First-principles data

Within r2SCAN+U, Sr2FeCrO5 (Pmc21) is found to have a compression modulus of 130 GPa. Within r2SCAN meta-GGA, the ScNi3 (2 1 1) surface (P-4m2) is found to have a specific surface energy of 2.10 J m⁻². the Ta2Ga2C (0001) surface (P63/mmc) was studied in r2SCAN meta-GGA, where its vacuum work function equals 4.41 eV. The (100) surface of CoSbTe (P21/c) (slab: large) was studied in RPBE, where its ΔE_ads(COOH) at the RPBE level equals 0.05 eV, its ΔE_ads(HCOO) at the RPBE level equals -0.12 eV and its E_ads(COOH) − E_ads(HCOO) (RPBE) equals 0.17 eV.